hydroxylated low-cristobalite SiO2(101) with 4.9 non-geminal silanols per nm², etch step (*NH)3SiF + HF(g) + H2O(g) → (*NH)2SiF2 + *NH2 + H2O(g) (HF breaking the Si-N back bond, with H2O as the proton's relay; NH in place of three of the site's O neighbours), 1.63 nm² cell by rev-vdW-DF2//r2SCAN+rVV10 (remark: not checked against measurements) => pre-reaction coadsorption energy of both molecules, negative when bound -1.21 eV, E_rxn at the best site found, isolated reactants to isolated products -0.62 eV, reaction energy from the separated reactants to the adsorbed products, before desorption -0.97 eV
Si(111), with one H on each top Si atom, etch step (*Si)3SiH + H2O(g) + H2O(g) → (*Si)2SiH(OH) + *SiH + H2O(g) (H2O breaking the Si-Si back bond, with a second H2O as the proton's relay), 1.15 nm² cell by ωB97M-V//r2SCAN+rVV10 with a CCSD(T) cluster correction (remark: not checked against measurements) => pre-reaction coadsorption energy of both molecules, negative when bound -0.44 eV, reaction energy from the separated reactants to the separated products 0.18 eV, reaction energy from the separated reactants to the adsorbed products, before desorption -0.17 eV, E_des(product) 0.34 eV